## GaAl4N5 in No. 71, (001) surface, 7.2 Å film
PET-OMAD-S (machine-learned potential) results
surface energy: 3.32 J/m²

## InGa2Te4 in No. 121, (101) surface, 16.3 Å film
r2SCAN+SOC results
remark: doubtful: it includes the strain energy of another functional's geometry
surface energy: 0.23 J/m²

## Ru2PtAl3 in No. 65, (010) surface, 12.6 Å film
DFT (PBEsol) results
surface energy: 2.58 J/m²

## ZrTiO4 in No. 109, (110) surface, 4.7 Å film
hybrid DFT (HSE06) results
surface energy: 0.87 J/m²

## Ca2GeP2 in No. 36, (100) surface, 7.6 Å film
r2SCAN+D3(BJ) results
surface energy: 0.97 J/m²

## La5Ga2 in No. 15, (100) surface, 8.0 Å film
r2SCAN+D3(BJ) results
surface energy: 1.00 J/m²

## ScPd2Pb in Fm-3m, (110) surface, 4.7 Å film
DFT (LDA) results
remark: doubtful: it includes the strain energy of another functional's geometry
surface energy: 1.16 J/m²

## NiCuAl2 in No. 160, (11-20) surface, 6.8 Å film
r2SCAN+rVV10 results
surface energy: 1.63 J/m²

## MoRh2Cu in No. 139, (100) surface, 7.7 Å film
DFT (r2SCAN) results
surface energy: 2.68 J/m²

## Pt5Cu7 in No. 12, (010) surface, 8.1 Å film
hybrid DFT (HSE06) results
remark: doubtful: it includes the strain energy of another functional's geometry
surface energy: 1.60 J/m²

## Mg2ScZn in P4mm, (110) surface, 13.3 Å film
DFT (PBEsol) results
surface energy: 1.00 J/m²

## NaLaSe2 in No. 166, (11-20) surface, 13.0 Å film
MACE-MPA-0 (machine-learned potential) results
surface energy: 0.68 J/m²

## Pt3Cu4 in C2/m, (100) surface, 5.2 Å film
hybrid DFT (HSE06) results
remark: doubtful: it includes the strain energy of another functional's geometry
surface energy: 1.59 J/m²

## Fe5CoPt4 in No. 47, (110) surface, 8.6 Å film
PET-OMat-S (machine-learned potential) results
surface energy: 1.81 J/m²

## ScZn2Ga2 in I4/mmm, (100) surface, 5.9 Å film
DFT (LDA) results
remark: doubtful: it includes the strain energy of another functional's geometry
surface energy: 1.54 J/m²

## Fe3Pt4Ni2 in No. 12, (100) surface, 3.9 Å film
DFT (PBEsol) results
surface energy: 2.36 J/m²

## AgAl3 in No. 59, (100) surface, 4.4 Å film
DFT (r2SCAN) results
surface energy: 1.04 J/m²

## CaMg2Zn9 in No. 12, (100) surface, 8.5 Å film
r2SCAN+D4 results
surface energy: 1.13 J/m²

## Nb6WPt in I4/mmm, (100) surface, 11.4 Å film
DFT (LDA) results
remark: doubtful: it includes the strain energy of another functional's geometry
surface energy: 2.78 J/m²

## Ba2Cu4Zn5 in C2/m, (100) surface, 15.3 Å film
optPBE-vdW results
remark: doubtful: it includes the strain energy of another functional's geometry
surface energy: 0.94 J/m²

## Ti3Mo3Ge2Si in No. 189, (10-10) surface, 6.0 Å film
DFT (LDA) results
remark: doubtful: it includes the strain energy of another functional's geometry
surface energy: 2.43 J/m²

## In3Sn in No. 221, (111) surface, 8.1 Å film
PET-OMat-S (machine-learned potential) results
surface energy: 0.28 J/m²

## Al4AsSb3 in No. 156, (11-20) surface, 4.3 Å film
DFT (LDA) results
remark: doubtful: it includes the strain energy of another functional's geometry
surface energy: 0.61 J/m²

## NiCo2Se4 in No. 12, (010) surface, 7.1 Å film
PET-OMat-S (machine-learned potential) results
surface energy: 0.58 J/m²

## NbRhAl2 in No. 123, (110) surface, 8.3 Å film
hybrid DFT (HSE06) results
remark: doubtful: it includes the strain energy of another functional's geometry
surface energy: 2.07 J/m²

## Cd3HgS2Se2 in No. 160, (11-20) surface, 10.5 Å film
PET-MAD-S 1.6+D3(BJ) (machine-learned potential) results
surface energy: 0.46 J/m²

## Sc3In2Te6 in C2/m, (110) surface, 11.9 Å film
DFT (LDA) results
remark: doubtful: it includes the strain energy of another functional's geometry
surface energy: 0.47 J/m²

## TiV2Mn in Immm, (100) surface, 5.8 Å film
DFT (r2SCAN) results
remark: doubtful
surface energy: 2.21 J/m²

## AcTlSe2 in R-3m, (11-20) surface, 13.5 Å film
hybrid DFT (HSE06) results
surface energy: 0.55 J/m²

## CaYRhGa in No. 38, (010) surface, 4.0 Å film
HSE12s results
remark: doubtful: it includes the strain energy of another functional's geometry
surface energy: 0.90 J/m²

## rock-salt SrS in Fm-3m, (001) surface, 14.9 Å film
AM05 results
remark: doubtful: it includes the strain energy of another functional's geometry
surface energy: 0.43 J/m²

## Mg5In4Al in No. 123, (110) surface, 9.0 Å film
DFT (PBEsol) results
surface energy: 0.71 J/m²